Calculated properties

formula & symmetry & method & near-Fermi-level density of states (DOS, window half-width ≈ 0.2 eV) [states/eV per atom] \\
\hline
InNiCoSb & P2₁, no. 4 & WC & 0.623 \\